DFT results

[DFT (r2SCAN)] CoSi2 (cobalt disilicide) (space group Fm-3m, cubic), fluorite structure, (111)[-1-12] shear, other stress components relaxed (remark: this method missed its lab check; in r2SCAN an instability sets in before the peak; the crystal gives way abruptly): ideal shear strength (first peak of the true stress) = 21.9 GPa
[r2SCAN+rVV10] H-covered Si(001)-2×1, strained by +1.5% in its plane, reaction Si2H6(g) + H* → SiH3* + SiH4(g) (exchange with a surface group; the molecule's Si atom gives one of its own H atoms to the leaving group, and takes the surface's) at a surface Si atom, 2.44 nm² cell: zero-point correction to the activation barrier (from the adsorbed state) = -0.04 eV, zero-point correction to the transition-state energy (relative to the separated reactants) = 0.00 eV, zero-point correction to the adsorption energy before reaction = 0.04 eV, zero-point correction to the reaction energy (from the separated reactants to the separated products) = -0.01 eV
[hybrid DFT (HSE06)] interstitial O in a heterostructure of monoclinic HfO2(010) between W(110) electrodes, d = 1.7 Å from the electrode's outermost plane, interface 1, 9.4×10¹³ cm^-2 (remark: one site in one model; not checked against measurements): formation energy at the electrode's Fermi level (against O2 molecules) = -4.79 eV
[r2SCAN + Landauer transport] cobalt at a Σ5 coincidence-site-lattice symmetric tilt boundary in fcc Ir, (210) plane and [001] tilt axis, on Ir sites, solute coverage 1.21 atoms/nm² (remark: this method missed its lab check on pure metals' clean boundaries; what a magnetic solute adds depends strongly on the functional; may not be converged): specific resistance added to the clean boundary's = 0.062 fΩ m², specific resistance = 0.517 fΩ m², mean electron reflection probability = 51.5 %, Landauer conductance per area = 0.9955 ×10¹⁵ S/m²
[ωB97M-V/C-PCM//B3LYP-D4] aqueous Sn–N bond cleavage by HF and H3O⁺ in the Sn(OH)3-NHSn(OH)3 cluster model of an oxidized tin nitride surface, explicit solvation by 3 extra waters, 1 molar etchant in preassociated form, bond from metal to entering group formed first (remark: this method missed its lab check; the metal has fewer neighbors than in many solids, so may react far more easily than its film; the metal may hold too few waters; ωB97M-V's barriers on metals are below measured ones; forms with a further bridge, which can be much lower, were left out): Gibbs energy barrier at 25 °C (largest rise from the reactants or any minimum reached first) = 86.1 kJ/mol, log10 of the Eyring rate per bond in s⁻¹ (25 °C, 1 mol/L of preassociated etchant) = -2.3
[detailed balance with unit sticking on RPBE//rev-vdW-DF2] Al/Ir-terminated IrAl(110) with adsorbed CH3CCH (remark: the same calculation in rev-vdW-DF2 missed its lab check on binding energies): log10 of the desorption rate constant in s⁻¹ (200 °C) = -0.9, log10 of the desorption rate constant in s⁻¹ (300 °C) = 2.3, log10 of the desorption rate constant in s⁻¹ (400 °C) = 4.5
[PBEsol on rescaled r2SCAN geometries] ZrN (space group Fm-3m), F trapped at a vacancy of N, F next to 6 Zr, including the vacancy's formation, F taken from F2 gas, removed N referred to the pure element (remark: not checked against measurements): solution energy (without zero-point energy) = 0.37 eV, solution energy (with zero-point energy from r2SCAN) = 0.38 eV
[r2SCAN+rVV10] silicon-rich hydrogenated amorphous silicon nitride (SiN:H) with 13% H (modelled as Si52N56H16), one H2O molecule, at one cell's bottleneck, in a ring of 8 Si and 6 N atoms, centred 1.73 Å from the nearest atom of the undisturbed glass, closest contact H to H 1.19 Å, at the transition state (remark: the glass is a bond-switching model; for the intact gas, which may also react with the glass): Bader charge of the molecule = -0.25 e, longest bond length in the molecule = 1.030 Å, largest displacement of an atom of the glass = 0.65 Å, strain energy of the glass = 2.37 eV
[RPBE] Σ7 (41-50) twin boundary in WC-type TaN (remark: not checked against measurements; a lower structure may exist): work of separation = 2.91 J/m²
[HSE06 on r2SCAN geometries] amorphous InGaZnO_x (In/Ga/Zn molar ratio 4/1/1), O atom (neighbours Ga at 1.91 Å (which has 4 O), Zn at 2.04 Å (4 O), In at 2.14 Å (5 O), In at 2.21 Å (6 O); 3.8 Å from the defect) at an O vacancy (charge +2; the missing O was bonded to 2 In, 1 Ga and 1 Zn; nearest metals Ga at 2.3 Å, In at 2.3 Å, In at 2.5 Å, Zn at 2.7 Å and In at 3.6 Å) (remark: such values missed their lab check; a learned potential made the glass; includes a lasting rearrangement of the glass): quadrupole coupling C_Q of ¹⁷O = 1.89 MHz, field-gradient asymmetry η = 0.74
[r2SCAN on r2SCAN+rVV10 geometries] hydrogenated amorphous silicon carbonitride (SiCN:H) with 39% H (modelled as Si36N22C28H54), reaction Si-H + HBr → Si-Br + H2 of one molecule with one Si-H bond, at one 1.49 Å bond picked as typical, with the attacked Si bonded to 2 H and 2 C, and the leaving H to 1 Si (remark: not checked against measurements; the glass is a bond-switching model): energy of the molecule beside the bond before it reacts (relative to the free gas and the empty glass) = -0.08 eV
[ωB97M-V//r2SCAN+rVV10] a-HfO2 slab with 6.7 surface OH per nm², reaction O-H* + HfCp(NMe2)3 → O-Hf(C5H5)(NMe2)2* + HNMe2 (HfCp(NMe2)3 = (cyclopentadienyl)tris(dimethylamido)hafnium) at a full inhibitor layer of ethanethiol (bound by EtSH + OH* → C2H5S* + H2O; 3.3 per nm²), A = 1.19 nm² per cell (remark: not checked against measurements; a surface atom is drawn up, over an unknown barrier; one patch of a glass that a learned potential made): reaction energy (from the separated reactants to the adsorbed products) = -1.41 eV, reaction energy (from the separated reactants to the separated products) = -1.11 eV
[DFT (r2SCAN)] hydrogen incorporated interstitially at the coincidence phase boundary between (111)-oriented Al3Sc and (0001)-oriented titanium, one solute per 0.87 nm² of interface, lattice-matched at 1:4 surface cells with a 0° twist, mismatch strain of -1.6% and -1.6% taken up by Ti (remark: not checked against measurements; an idealized interface, with no sites tried inside the Ti; the conductor would break within itself first): free-surface segregation energy from an interstitial site in bulk Al3Sc (negative if bound) (solute on the Al3Sc fracture surface) = -1.23 eV
[DD-RSH-CAM] rutile GeO2 (space group P42/mnm), Mo on Ge's site: distance from the Mo atom to its nearest neighbour, O (charge -1) = 2.04 Å, displacement of the Mo atom from the lattice site (charge -1) = 0.00 Å
[RPBE on rescaled r2SCAN geometries] Os (space group P63/mmc), free-standing 1.9 nm thick (10-10) film, 16 atomic layers, both faces Os-terminated and cut 0.79 Å above the next layer, 300 K, current along [1-210] (remark: not checked against measurements; functionals differ widely on its moments): ballistic conductance per width (Fermi level shifted by -0.2 eV) = 27.1 G₀/nm, ballistic conductance per width (Fermi level shifted by -0.1 eV) = 28.6 G₀/nm, ballistic conductance per width (Fermi level shifted by +0.1 eV) = 28.2 G₀/nm, ballistic conductance per width (Fermi level shifted by +0.2 eV) = 29.5 G₀/nm
[scalar-relativistic ωB97M-V] an isolated pair of neutral B and Pb atoms, lowest electronic state found, relative to the separate atoms (remark: not checked against measurements; lacks spin-orbit coupling, which matters here): interaction energy (0.8 Å apart) = 142.4 eV, interaction energy (0.9 Å apart) = 88.83 eV, interaction energy (1 Å apart) = 56.70 eV, interaction energy (1.1 Å apart) = 36.60 eV, interaction energy (1.2 Å apart) = 23.59 eV, interaction energy (1.3 Å apart) = 14.94 eV